{"compound": "a-SiO2 with an OH site density of 4.1 sites/nm²", "system": "reaction O-[C10H23Si]* + MoO2Cl2 → O-MoOCl2(O[C10H23Si])* at a full inhibitor layer of (dimethylamino)dimethyl(octyl)silane (bound by SiMe2(nOct)(NMe2) + H* → SiC10H23* + C2H7N; 2.8 per nm²), surface cell area 1.45 nm², p = 10 Pa", "method": "transition-state theory on HSE06-D3(BJ)//r2SCAN+rVV10", "remark": "not checked against measurements; an unconfirmed saddle; one patch of a glass that a learned potential made; the slab has a lower form; with estimated vibrations", "decadic logarithm of the rate coefficient in s⁻¹ for reaction out of the adsorbed state at 400 °C": -4.8}
{"compound": "bare TiN(100)", "system": "reaction C2H5* → C2H4 + H* at a full inhibitor layer of iodoethane (bound by EtI → C2H5* + I*; 1.7 per nm²), 1.78 nm² cell", "method": "transition-state theory on rev-vdW-DF2//r2SCAN+rVV10", "remark": "r2SCAN+rVV10 missed its lab check on layers' densities and losses; the loss may only thin the layer", "log10 of the net turnover frequency in s⁻¹ at 150 °C, neglecting competing reactions": -0.3, "log10 of the net turnover frequency in s⁻¹ at 250 °C, neglecting competing reactions": 2.5, "log10 of the net turnover frequency in s⁻¹ at 350 °C, neglecting competing reactions": 4.2, "log10 of the net turnover frequency in s⁻¹ at 450 °C, neglecting competing reactions": 5.5}